Calculated properties

With r2SCAN, we obtain for Cu impurity at the hcp Ru (20$\bar{2}$1)[1$\bar{2}$10] symmetric tilt GB (substituting for Ru, 4.18 solute atoms per nm²) a min. Cu-Ru interatomic distance, d$_{min}$ of 2.66 Å, a minimum Cu–Cu separation of 2.70 Å, a Bader charge q$_{B}$ of the Cu impurity of 0.08 e and a GB expansion along the plane normal, referenced to the clean GB of -0.01 Å.

With LAK on r2SCAN geometries, we obtain for a Ga atom (neighbours O at 1.87, 1.91, 1.94, 1.96 and 2.05 Å; nearest metal Ga at 2.93 Å; 2.72 Å from the defect) at interstitial H (charge +1; as a hydroxyl; nearest metals Ga at 2.4 Å, Ga at 2.5 Å, Ga at 2.5 Å, Ga at 2.7 Å and Ga at 2.8 Å) in amorphous Ga2O3 (remark: such values missed their lab check; a learned potential made the glass) a ⁷¹Ga quadrupole coupling constant (C_Q) of -7.9 MHz and a quadrupolar asymmetry parameter η$_{Q}$ of 0.88.

With ωB97M-V/C-PCM//B3LYP-D4 with no outer waters, we obtain for the aqueous speciation reaction [Si(OH)$_{4}$] + HF = [SiF(OH)$_{3}$] + H$_{2}$O (remark: not checked against measurements, and ωB97M-V/SMD's mean absolute error on binding constants is 8.1 log units) a logarithmic equilibrium constant log K at 25 °C of 6.2.

Calculations on the etch step (*Si)GeI3 + H(g) → *Si• + GeHI3(g) (H• breaking the last Ge-Si back bond, from the Ge side) on Si(111) with every top Si atom bearing a single H (1.15 nm² cell) with RPBE//r2SCAN+rVV10 (remark: r2SCAN+rVV10 missed its lab check on barriers; its electronic state is in doubt; semilocal DFT tends to lower or remove radicals' barriers) yield a reverse barrier from the adsorbed products of 1.46 eV and a highest overall barrier between any state and a later state, with the desorption step counted of 0.28 eV.

Calculations on the Σ9 (221)[1-10] symmetric tilt grain boundary in CsCl-type NiAl (pulled along its normal at 0 K with the lateral lattice held, 56-site bicrystal 4.0 Å across at its narrowest with boundaries 14 Å apart, 450 eV cutoff) with RPBE (remark: not checked against measurements; a lower structure of the boundary may exist; usually a few % past an instability) yield a theoretical strength σ$_{th}$ (maximum normal stress in tension) of 18.5 GPa.

With r2SCAN with a full core hole, we obtain for an O atom (neighbours Ga at 1.86 Å (which has 4 O), Zn at 1.92 Å (4 O), In at 2.15 Å (5 O), Zn at 2.38 Å (5 O)) in InGaZnO$_{4}$ with an amorphous structure (defect-free, quenched sample 7, 1 eV broadening, energy scale calibrated to ZnO's measured peak) (remark: not checked against measurements; a learned potential made the glass) an O K-edge XAS peak cross-section (1st of 3 peaks) of 1.08 Mb, an oxygen K-edge photoabsorption cross section at peak 2 of 3 of 1.04 Mb and an oxygen K-edge X-ray absorption cross section at peak 3 of 3 of 0.46 Mb.

With rev-vdW-DF2, we obtain for Ta(NH$_{3}$)Cl$_{3}$* → TaCl$_{3}$* + NH$_{3}$* on TaN(10$\bar{1}$1) (ε phase, N-term.) (remark: this method missed its lab check) a reaction barrier measured from the adsorbed reactant of 0.92 eV.

Calculations on the electron-induced loss of a singly charged oxygen cation from gas-phase VO$_{2}$Cl leaving neutral VOCl and 2 free electrons with PBE0-D3(BJ)//ωB97X-D3(BJ) (remark: not checked against measurements) yield a thermochemical threshold at 0 K of 18.87 eV.

With rev-vdW-DF2, we obtain for a 2-atom Ir cluster on bare bixbyite In2O3(111) (lowest form found, including any reaction with the surface) (remark: the same calculation in r2SCAN+rVV10 missed its lab check; it reacts with the surface, and a lower structure may well be missing) an E$_{b}$ = [n E$_{adatom}$/slab − E$_{cluster}$/slab − (n − 1) E$_{slab}$]/n of 0.46 eV, an energy per metal atom referenced to the bulk phase of the metal of 2.43 eV and a binding energy per atom relative to free atoms (positive = bound) of 5.28 eV.

Calculations on Lu lattice sites left vacant at random in cubic Al$_{2}$Lu in Fd$\bar{3}$m, cubic (5.9 per 100 lattice sites, or 18% of the Lu sites) with r2SCAN on PBEsol geometries yield an approximate relative contribution of lutetium to the PDOS at E$_{F}$ of 77 % and an approximate relative contribution of aluminum to the PDOS at E$_{F}$ of 23 %.

With r2SCAN, we obtain for a single O atom inserted into amorphous Ti$_{37}$Al$_{27}$C$_{36}$ (mean over cells) (remark: not checked against measurements; a learned potential made the glass) a zero-point correction to the activation energy of permeation (from triplet O2 gas) of 0.02 eV.

With r2SCAN, we obtain for the $\mathrm{V_{Si}}$ defect in β-trisilicon tetranitride in P6$_{3}$/m, hexagonal (charge -2, on the N site with 3 Si at 1.73 Å, atom: N with 2 Si at 1.62 to 1.63 Å, 1.9 Å from the defect) a ground-state partial charge on nitrogen from Bader analysis of -2.22 e and a change in N Bader charge relative to the perfect crystal of 0.09 e.

With PBEsol on r2SCAN+rVV10 geometries, we obtain for an unsupported 8-cation-layer slab model of the (0001) surface of α-Al$_{2}$O$_{3}$ (corundum, R$\bar{3}$c) (indexed on a 4.8 × 4.8 × 13.0 Å cell, with 1 × (O replaced by NH) on each face per 20 Å² cell) (remark: not checked against measurements) an E$_{surf}$ (mean of both faces, relative to the crystal and free NH3 and H2O at 0 K) of 3.01 J/m2, an energy relative to the bulk α (corundum, R-3c) phase and free NH3 and H2O at 0 K of 458.9 meV per cation and a substitution energy relative to the clean slab, per O replaced by NH, with NH$_{3}$ as reactant and H$_{2}$O as by-product (negative if exothermic) of 1.412 eV.

With r2SCAN + a Boltzmann size-effect model, we obtain for tetragonal YAu$_{2}$ in I4/mmm, tetragonal (averaged over orientations, single crystal with fully diffuse surfaces) (remark: not checked against measurements; its bulk resistivity comes from a calculation that missed its lab check) a thin-film resistivity at 295 K and 5 nm thickness of 26.0 μΩ·cm, a thin-film resistivity at 295 K and 10 nm thickness of 18.9 μΩ·cm, a thin-film resistivity at 295 K and 20 nm thickness of 14.9 μΩ·cm and a thin-film resistivity at 295 K and 50 nm thickness of 12.4 μΩ·cm.

With PBE0-D3(BJ) on r2SCAN+rVV10 geometries, we obtain for the reaction P-O + H2 → P-H + H-O of one molecule with one P-O bond in borophosphosilicate glass (BPSG) with 3 B and 2 P atoms per 14 Si atoms (Si$_{28}$B$_{6}$P$_{4}$O$_{75}$ cell) (at one 1.57 Å bond picked as typical, with the attacked P bonded to 4 O, and the leaving O to 1 P and 1 Si at an angle of 128° to the bond) (remark: barely checked against measurements; the glass is a bond-switching model; probably about 0.2 eV too low, to judge by coupled cluster on molecules; the highest of 2 saddles; the H passes by way of another atom; a higher saddle may lie on the way) a saddle-point energy (isolated molecule + pristine glass taken as zero) of 2.12 eV and a reaction barrier measured from the molecule's most stable state beside the bond of 2.23 eV.

With r2SCAN, we obtain for the $\mathrm{H_{i}}$ defect in monoclinic ScAl$_{7}$N$_{8}$ in Cm, monoclinic (an ordered alloy) a Bader charge on H for defect charge state q = +1 of 0.40 e and a Bader charge on H for defect charge state q = -1 of -0.78 e.

With HSE06, we obtain for the $\mathrm{Nb_{Zr}}$ defect in rhombohedral lead zirconate titanate 50/50 (Pb$_{2}$ZrTiO$_{6}$) in R3m, rhombohedral (remark: less sure for a partly filled d or f shell; a charge may not be stable; the host's gap is unsure; this method missed its lab check) a (+1/0) level relative to the valence band maximum of 3.23 eV and a (+1/0) level's depth below the conduction band minimum of 0.70 eV.

With transition-state theory on optB88-vdW//r2SCAN+rVV10 (no better than guessing on published processes), we obtain for the initial uptake of tetrakis(ethylmethylamido)hafnium after the inhibitor 3-hexyne (100 Pa; a full layer wherever it stays) on pair of bare W(110) and, as its reference, amorphous SiO$_{2}$ with 4.1 OH/nm² (precursor at 10 Pa) (remark: r2SCAN+rVV10 missed its lab check on sticking probabilities; first steps on ideal surfaces, not a film's selectivity; one patch of a glass that a learned potential made; the slab has a lower form; this approach missed its lab check on selectivity; uptake on SiO2 may be too high; uptake on W(110) is rough) a lg of the substrate-to-substrate uptake rate ratio, W(110) divided by SiO$_{2}$, T = 150 °C of -23.6, a lg of the substrate-to-substrate uptake rate ratio, W(110) divided by SiO$_{2}$, T = 250 °C of -21.3 and a lg of the substrate-to-substrate uptake rate ratio, W(110) divided by SiO$_{2}$, T = 350 °C of -19.6.

With HISS, we obtain for nitrogen substituting for oxygen in amorphous indium gallium oxide with In:Ga = 2:1 (at an O site originally bonded to Ga at 1.81 Å, In at 2.14 Å, In at 2.28 Å) (remark: a learned potential made the glass; not checked against measurements, and a related check on crystals missed; a single hole may be bound too weakly; one site in one model) an effective correlation energy U_eff of 0.92 eV.

Calculations on a Si dangling bond (backed by three Si, a centre of the Pb family) near the interface of interface between Si$_{2}$N$_{2}$O and Si(001) (0.8 Å into the Si from interface 1, total charge 0, reaction: Si-H + H2O → Si-OH + H2) with RPBE (remark: one path at one site in one model; the bonds that change differ from those named; not checked against measurements) yield an initial-state energy relative to the isolated neutral passivated site and gas-phase H$_{2}$O of 0.79 eV, an energy of the transition state with respect to a lone neutral passivated site and a free H$_{2}$O molecule of 2.72 eV and an E$_{FS}$ relative to isolated neutral passivated site + H$_{2}$O(g) of 0.58 eV.

Calculations on a Cl atom (in Cl3MoO; bonded to Mo, and to 3 Mo of the surface) of the adsorbed product of the step MoOCl4 → MoOCl3* + Cl* on clean Mo(110) (coverage 0.89 per nm²) with r2SCAN on r2SCAN+rVV10 geometries (remark: the product may have lower forms) yield a Bader effective charge of chlorine in the ground state of -0.66 e, a Bader charge of Cl with the core hole (hole charge included) of -0.13 e and a Bader electron gain ΔN of the adsorbate in response to core ionization (overestimates the transferred charge) of 0.61.

Calculations on the reaction CHOH* → HCO* + H* on Si-terminated C54-TiSi2(111) with r2SCAN+rVV10//rev-vdW-DF2 (remark: the same calculation in rev-vdW-DF2 missed its lab check) yield a reaction barrier measured from the adsorbed reactant of 0.62 eV.

With transition-state theory with Eckart tunneling on PW6B95-D3(BJ)//ωB97X-D3(BJ), we obtain for the homogeneous gas reaction RhCl3 + SiH3 → RhCl2 + SiH3Cl (abstraction route) (remark: not checked against measurements; in ωB97M-V at 300 °C it's limited by collisions, so only an upper bound; a ground state's spin is unsure; needs a change of spin, so may be far slower; overstated, as the saddle lies below the reactants) a common logarithm of the second-order rate constant k$_{∞}$ in cm³/(molecule·s) at 100 °C via the doublet pathway of -9.4, a common logarithm of the second-order rate constant k$_{∞}$ in cm³/(molecule·s) at 200 °C via the doublet pathway of -9.3, a common logarithm of the second-order rate constant k$_{∞}$ in cm³/(molecule·s) at 300 °C via the doublet pathway of -9.3 and a common logarithm of the second-order rate constant k$_{∞}$ in cm³/(molecule·s) at 400 °C via the doublet pathway of -9.2.

With scalar-relativistic r2SCAN, we obtain for the F–Nb pair (neutral atoms, isolated) (lowest electronic state found) an E$_{HOMO}$ at R = 1.1 Å of -3.84 eV, an E$_{HOMO}$ at R = 1.2 Å of -3.97 eV, an E$_{HOMO}$ at R = 1.3 Å of -3.70 eV, an E$_{HOMO}$ at R = 1.4 Å of -3.80 eV, an E$_{HOMO}$ at R = 1.5 Å of -2.95 eV and an E$_{HOMO}$ at R = 1.6 Å of -3.29 eV.